Simulation summary

Q: What does DFT-r2SCAN give for PdMg₄Ba (Pmma)?
A: The calculated density is 3.57 g cm⁻³, the decomposition energy ΔEd (compound minus competing phases) is 4 meV/atom, the cohesive energy is 2.47 eV/atom and the DOS at EF is 0.55 per eV per atom.

Task: estimate the DFT-r2SCAN result for RhYGe₂(103) surface (Immm).
Answer: surface formation energy 1.23 J m-2